PBEsol on HSE06 geometries run on monoclinic HfO2, pair made of Hf-site Sn and Hf-site Y, charge +1, spin 1, about C1 symmetry, nucleus: Y with 7 O at 2.20 to 2.38 Å, part of the defect, 2.25 Å from the atom with the most spin finished: Voronoi atomic spin population ρ = 0.006 electrons